Computed values

When a (10-11) slab of Ca4Au2Ge [R-3m] (8.6 Å film) is calculated with DFT (r2SCAN), the surface energy per unit area is 0.72 J/m².

When a (11-20) slab of ScAgTe2 [R3m] (6.3 Å film) is calculated with DFT (PBEsol), the ionization energy is 5.17 eV.

When a (110) film of Ta8Rh (about 14 Å thick) is calculated with DFT (PBEsol), the unit cell dimension a is 3.305 Å, the b-axis length is 13.65 Å, the avg. NN distance rNN is 2.758 Å and the thickness excluding van der Waals radii is 11.26 Å.

When a (1 0 1) slab of Ca3La4 [I4/mmm] (3.7 Å film) is calculated with r²SCAN+D3(BJ)+SOC (remark: doubtful: the cells may differ in a second way, such as a distortion that only some of them made, so their differences needn't come from the stated change), the electronic density of states near the Fermi level (within about 0.2 eV) is 1.415 states/eV per atom.

When the (11-20) surface of Al2BP2As [P3m1] (9.2 Å film) is calculated with PET-MAD-S 1.6 (machine-learned potential), the surface energy per unit area is 0.90 J/m².

When ScZr4Zn5 [P4/mmm] is calculated with DFT (PBEsol), the electronic density of states near the Fermi level (within about 0.4 eV) is 0.674 states/eV per atom.

When a (1 1 0) slab of Al2NP [Pmc21] (15.1 Å film) is calculated with DFT (LDA) (remark: doubtful: it includes the strain energy of another functional's geometry), the surface energy per unit area is 1.00 J/m².

We ran DFT (PBEsol) on a (0 0 1) slab of Ni5SnAs2 [Immm] (5.6 Å film) and found that its electronic density of states near the Fermi level (within about 0.2 eV) is 0.869 states/eV per atom.